Formula; System; Functional; Remark; Ionization potential (IP) [eV]
InGaTe2; sheet; DFT-LDA; doubtful; 5.49
BiSbS3; ultrathin sheet, bilayer, 0° twist, S atop S; DFT-LDA; -; 6.03
GaS; ultrathin sheet, bilayer, one layer rotated by 180°, S directly above Ga; PBE+D3(BJ); -; 6.00
MoTe2; ultrathin sheet, bilayer, parallel stacking, Te above a hollow site; rev-vdW-DF2; doubtful; 5.02
InTe; sheet, two layers, parallel, Te over a hollow; HSE06 hybrid DFT; doubtful; 5.31
SnSe2; sheet, two layers, turned 180°, Se over Se; r2SCAN meta-GGA; -; 6.31
WS2; ultrathin sheet, bilayer, parallel stacking, S above a hollow site; r2SCAN meta-GGA; doubtful; 5.48
InS; ultrathin sheet, bilayer, 0° twist, S atop S; MS2; -; 6.39